Formula; Symmetry; System; Method; Remark; Calculated direct gap E_g,dir [eV]
GaBN2(11-20) slab; P3m1; d_slab = 5.7 Å; r²SCAN; -; 2.249
PbSn4Se5(100) slab; C2/m; d_slab = 12.2 Å; LAK; doubtful: the cells may differ in a second way, such as a distortion that only some of them made, so their differences needn't come from the stated change; 1.213
BaCdS2(001) slab; Pnma; d_slab = 20.7 Å; r²SCAN; -; 1.962
CuAsSe2(100) slab; Pna21; d_slab = 7.6 Å; HISS; -; 1.324
NaAlP2Se6; C2; sheet, layer count 1; HSE06+D3; -; 3.255
ordered CdSe0.75Te0.25(11-20) slab; R3m; d_slab = 10.9 Å; HSE06; -; 1.931
NbVO5; P21/m; -; HSE06; -; 3.825
UO2F2; R-3m; sheet, 4-layer stack; rVV10+SOC; -; 1.711